First-principles data

We ran DFT-PBE on Zr substituting for Hf in HfN in P63/mmc (under -3% of biaxial strain in the (0001) plane, 12.5% Zr) and found that its density of states within about 0.4 eV of the Fermi energy is 0.282 states/eV per atom.

When Si2CN4 (100) in Aea2 (8.3 Å film) is calculated with HSE06@PBE, the calculated bandgap energy is 5.03 eV.

We ran DFT-PBE on the (10-10) surface of dhcp Co in P63/mmc (6.5 Å film) and found that its surface energy per unit area is 2.27 J/m^2. Measurements on Co (Fm-3m) find a mean surface energy of 1.95 J/m² (solid-vapour, near melting point).

We ran DFT (LDA) on Li8P2BrCl in P2/m and found that its calculated largest E_g near the Fermi energy is 0.474 eV and its calculated occupied-unoccupied gap is 0.474 eV.